DFT results

4H-silicon carbide, V$_\text{Si}$–P$_\text{Si}$ center, on the hexagonal site of Si and the quasi-cubic site of Si, net spin 1 μB at charge -2 and 0 μB at charge -3; HISS + one-dimensional multiphonon theory with HSE06 coupling (remark: such values missed their lab check badly, and real capture can be far faster); direct multiphonon capture cross-section at 300 K (electron capture at charge -2) 1.9e-20 cm²